When BaCu<sub>2</sub>GeS<sub>3</sub>Se (space group P1) (+1% biaxial strain in the (100) plane) is calculated with PBEsol, the lowest zone-center optical phonon frequency (negative if imaginary) is 33.55 cm-1.

We ran DD-r²SCANH on GaAlSb<sub>2</sub>S<sub>6</sub> (space group R3m) and found that its theoretical E<sub>g</sub>^dir is 1.482 eV.